Calculated properties

Rb$_3$Y$_2$InO$_6$ (space group C2/m) by r2SCAN meta-GGA => Rb 4p orbital occupancy per atom 5.9, barycentre of the filled part of the Rb 4p band referenced to the valence band edge E$_v$ -9.93 eV, Y 4d orbital occupancy per atom 1.2, barycentre of the filled part of the Y 4d band referenced to the valence band edge E$_v$ -1.65 eV, In 5s orbital occupancy per atom 0.7, barycentre of the filled part of the In 5s band referenced to the valence band edge E$_v$ -4.70 eV
La4GeBiN (space group Cmcm) by r2SCAN+rVV10 => Ge 4p orbital occupancy per atom 3.1, occupied Ge 4p band centre relative to E$_F$ -1.60 eV, Bi 6s orbital occupancy per atom 1.6, occupied Bi 6s band centre relative to E$_F$ -11.04 eV, Bi 6p orbital occupancy per atom 3.7, occupied Bi 6p band centre relative to E$_F$ -2.59 eV
MgFeIr$_4$Ga$_2$ (space group P4/mmm) by r2SCAN meta-GGA => Ga 4p orbital occupancy per atom 2.5, occupied Ga 4p band centre relative to E$_F$ -4.61 eV
RaCuAmO$_2$(BO$_3$) (space group P4bm) by r2SCAN+U => Cu 3d orbital occupancy per atom 9.3, barycentre of the filled part of the Cu 3d band referenced to the valence band edge E$_v$ -4.52 eV, Am 6d orbital occupancy per atom 1.2, barycentre of the filled part of the Am 6d band referenced to the valence band edge E$_v$ -4.53 eV, Am 5f orbital occupancy per atom 6.2, barycentre of the filled part of the Am 5f band referenced to the valence band edge E$_v$ -0.51 eV
Fe$_2$Pd$_8$Bi (space group C2/m) by r2SCAN meta-GGA => Fe 3d orbital occupancy per atom 6.3, occupied Fe 3d band centre relative to E$_F$ -4.02 eV, Pd 4d orbital occupancy per atom 9.4, occupied Pd 4d band centre relative to E$_F$ -2.91 eV, Bi 6s orbital occupancy per atom 1.7, occupied Bi 6s band centre relative to E$_F$ -11.43 eV
FrTl3Cl4 (space group Cmmm) by r2SCAN+rVV10 => Tl 6s orbital occupancy per atom 1.9, barycentre of the filled part of the Tl 6s band referenced to the valence band edge E$_v$ -3.42 eV, Tl 6p orbital occupancy per atom 0.7, Cl 3p orbital occupancy per atom 5.5, barycentre of the filled part of the Cl 3p band referenced to the valence band edge E$_v$ -1.78 eV
Nb$_6$CrGa$_2$ (space group P-62m) by r2SCAN meta-GGA => Nb 4d orbital occupancy per atom 4.2, occupied Nb 4d band centre relative to E$_F$ -1.86 eV, Cr 3d orbital occupancy per atom 5.1, occupied Cr 3d band centre relative to E$_F$ -1.78 eV, Ga 4s orbital occupancy per atom 1.0, occupied Ga 4s band centre relative to E$_F$ -6.90 eV
FrAlBr4 (space group Pnma) by r2SCAN+rVV10 => Al 3p orbital occupancy per atom 1.6, Br 4p orbital occupancy per atom 5.5, barycentre of the filled part of the Br 4p band referenced to the valence band edge E$_v$ -1.15 eV
Ir4ZnB3 (iridium zinc boride) (space group Pmmm) by r2SCAN meta-GGA => Ir 5d orbital occupancy per atom 7.9, occupied Ir 5d band centre relative to E$_F$ -3.95 eV, Zn 3d orbital occupancy per atom 10, occupied Zn 3d band centre relative to E$_F$ -7.58 eV, B 2p orbital occupancy per atom 2.5, occupied B 2p band centre relative to E$_F$ -5.45 eV
Ta$_5$Nb$_4$In$_2$ (space group C2/m) by r2SCAN meta-GGA => In 5p orbital occupancy per atom 2.4, occupied In 5p band centre relative to E$_F$ -2.75 eV
ZrTi2NiIr2Al3 (space group Amm2) by r2SCAN meta-GGA => Zr 4d orbital occupancy per atom 3.1, occupied Zr 4d band centre relative to E$_F$ -2.83 eV, Ti 3d orbital occupancy per atom 2.8, occupied Ti 3d band centre relative to E$_F$ -2.26 eV, Ni 3d orbital occupancy per atom 8.9, occupied Ni 3d band centre relative to E$_F$ -2.35 eV
Ag$_5$Au$_6$Bi (space group Immm) by r2SCAN meta-GGA => Ag 4d orbital occupancy per atom 9.9, occupied Ag 4d band centre relative to E$_F$ -4.63 eV, Au 5d orbital occupancy per atom 9.8, occupied Au 5d band centre relative to E$_F$ -4.29 eV, Bi 6s orbital occupancy per atom 1.9, occupied Bi 6s band centre relative to E$_F$ -11.09 eV
ScAu$_2$Al (space group P6$_3$/mmc) by r2SCAN meta-GGA => Sc 3d orbital occupancy per atom 1.8, occupied Sc 3d band centre relative to E$_F$ -2.61 eV, Au 5d orbital occupancy per atom 9.6, occupied Au 5d band centre relative to E$_F$ -5.69 eV, Al 3p orbital occupancy per atom 2.6, occupied Al 3p band centre relative to E$_F$ -3.67 eV
Sc$_5$Ru$_4$Pb (space group P4/mmm) by r2SCAN meta-GGA => Sc 3d orbital occupancy per atom 1.8, occupied Sc 3d band centre relative to E$_F$ -1.88 eV, Ru 4d orbital occupancy per atom 7.5, occupied Ru 4d band centre relative to E$_F$ -1.79 eV, Pb 6s orbital occupancy per atom 1.6, occupied Pb 6s band centre relative to E$_F$ -9.13 eV
Sc$_4$CSe$_2$S (space group P2/m) by r2SCAN meta-GGA => Sc 3d orbital occupancy per atom 1.8, occupied Sc 3d band centre relative to E$_F$ -3.33 eV, C 2p orbital occupancy per atom 3.5, occupied C 2p band centre relative to E$_F$ -2.65 eV, Se 4p orbital occupancy per atom 4.8, occupied Se 4p band centre relative to E$_F$ -4.39 eV
LiCuP$_2$O$_6$ (space group C2/c) by r2SCAN meta-GGA => Cu 3d orbital occupancy per atom 9.8, barycentre of the filled part of the Cu 3d band referenced to the valence band edge E$_v$ -0.89 eV, P 3p orbital occupancy per atom 1.0, barycentre of the filled part of the P 3p band referenced to the valence band edge E$_v$ -7.98 eV, O 2p orbital occupancy per atom 4.8, barycentre of the filled part of the O 2p band referenced to the valence band edge E$_v$ -5.84 eV
KDP-type ADA by r2SCAN meta-GGA => As 4p orbital occupancy per atom 1.2, barycentre of the filled part of the As 4p band referenced to the valence band edge E$_v$ -4.03 eV, O 2p orbital occupancy per atom 5.0, barycentre of the filled part of the O 2p band referenced to the valence band edge E$_v$ -1.82 eV
Nb$_3$SiS$_6$ (space group P6$_3$22) by r2SCAN meta-GGA => Nb 4d orbital occupancy per atom 4.2, occupied Nb 4d band centre relative to E$_F$ -3.03 eV, Si 3p orbital occupancy per atom 2.0, S 3p orbital occupancy per atom 4.4, occupied S 3p band centre relative to E$_F$ -4.04 eV
Ba$_2$AsAt (space group R-3m) by r2SCAN+rVV10 => At 6p orbital occupancy per atom 5.7, barycentre of the filled part of the At 6p band referenced to the valence band edge E$_v$ -3.13 eV
NH4NaLi2(SO4)2 (space group C2) by r2SCAN meta-GGA => O 2p orbital occupancy per atom 5.0, barycentre of the filled part of the O 2p band referenced to the valence band edge E$_v$ -2.68 eV
Ag2ZrIn (space group P4mm) by r2SCAN meta-GGA => In 5p orbital occupancy per atom 2.4, occupied In 5p band centre relative to E$_F$ -3.15 eV
Ti$_5$C$_4$O (space group Immm) by r2SCAN meta-GGA => Ti 3d orbital occupancy per atom 2.7, occupied Ti 3d band centre relative to E$_F$ -3.74 eV, C 2p orbital occupancy per atom 3.4, occupied C 2p band centre relative to E$_F$ -3.66 eV, O 2p orbital occupancy per atom 5.0, occupied O 2p band centre relative to E$_F$ -6.79 eV
Ba$_2$Cu$_3$O$_4$F$_2$ (space group I4/mmm) by r2SCAN+U => Ba 5p orbital occupancy per atom 5.9, barycentre of the filled part of the Ba 5p band referenced to the valence band edge E$_v$ -12.26 eV, Cu 3d orbital occupancy per atom 9.2, barycentre of the filled part of the Cu 3d band referenced to the valence band edge E$_v$ -4.23 eV, O 2p orbital occupancy per atom 5.2, barycentre of the filled part of the O 2p band referenced to the valence band edge E$_v$ -3.37 eV
Cs3K3Te2Se4 (space group P-62m) by r2SCAN+rVV10 => Cs 5p orbital occupancy per atom 6.0, barycentre of the filled part of the Cs 5p band referenced to the valence band edge E$_v$ -8.37 eV, K 3p orbital occupancy per atom 6.0, barycentre of the filled part of the K 3p band referenced to the valence band edge E$_v$ -13.76 eV, Te 5s orbital occupancy per atom 1.8, barycentre of the filled part of the Te 5s band referenced to the valence band edge E$_v$ -10.09 eV
Tl$_3$Pa$_2$PuTe$_6$ (space group C2/m) by r2SCAN+rVV10 => Tl 6s orbital occupancy per atom 1.9, barycentre of the filled part of the Tl 6s band referenced to the valence band edge E$_v$ -5.90 eV, Tl 6p orbital occupancy per atom 1.0, Pa 6d orbital occupancy per atom 2.6, Pa 5f orbital occupancy per atom 1.9, barycentre of the filled part of the Pa 5f band referenced to the valence band edge E$_v$ -0.87 eV
TaPd$_9$In$_2$ (space group P4/mmm) by r2SCAN meta-GGA => Ta 5d orbital occupancy per atom 3.6, occupied Ta 5d band centre relative to E$_F$ -3.40 eV, Pd 4d orbital occupancy per atom 9.3, occupied Pd 4d band centre relative to E$_F$ -2.84 eV, In 5s orbital occupancy per atom 1.2, occupied In 5s band centre relative to E$_F$ -5.75 eV
CaSc$_5$Zn$_6$ (space group Immm) by r2SCAN meta-GGA => Sc 3d orbital occupancy per atom 2.2, occupied Sc 3d band centre relative to E$_F$ -1.52 eV, Zn 3d orbital occupancy per atom 9.9, occupied Zn 3d band centre relative to E$_F$ -7.24 eV
Sc2MgPd4Ga (space group P4/mmm) by r2SCAN meta-GGA => Ga 4p orbital occupancy per atom 2.5, occupied Ga 4p band centre relative to E$_F$ -3.10 eV
TmAgPb (space group P-62m) by r2SCAN meta-GGA => Tm 5d orbital occupancy per atom 2.0, occupied Tm 5d band centre relative to E$_F$ -2.46 eV, Ag 4d orbital occupancy per atom 9.8, occupied Ag 4d band centre relative to E$_F$ -5.31 eV, Pb 6s orbital occupancy per atom 1.5, occupied Pb 6s band centre relative to E$_F$ -9.53 eV
PaCo$_2$Ir (space group P4/mmm) by r2SCAN meta-GGA => Ir 5d orbital occupancy per atom 7.8, occupied Ir 5d band centre relative to E$_F$ -3.24 eV
Ni$_2$Au$_2$In (space group Imma) by r2SCAN meta-GGA => Ni 3d orbital occupancy per atom 9.0, occupied Ni 3d band centre relative to E$_F$ -1.33 eV, Au 5d orbital occupancy per atom 9.7, occupied Au 5d band centre relative to E$_F$ -4.72 eV, In 5s orbital occupancy per atom 1.3, occupied In 5s band centre relative to E$_F$ -6.43 eV
NdPdGe$_2$ (space group Cmcm) by r2SCAN meta-GGA => Nd 5d orbital occupancy per atom 2.1, occupied Nd 5d band centre relative to E$_F$ -2.44 eV, Pd 4d orbital occupancy per atom 9.2, occupied Pd 4d band centre relative to E$_F$ -3.99 eV, Ge 4s orbital occupancy per atom 1.4, occupied Ge 4s band centre relative to E$_F$ -8.87 eV